- 3R-WS₂ (R3m, rhombohedral), under +4.5% shear between [11̄00] and [112̄0]: DFT-r2SCAN (remark: doubtful) average electron effective mass 0.58 mₑ